Calculations on SiCl₄ on the Si-terminated ZrSi₂(021) surface (axes c < a < b) with rev-vdW-DF2 yield a Cl-Si bond length of the adsorbed species of 2.04 angstrom.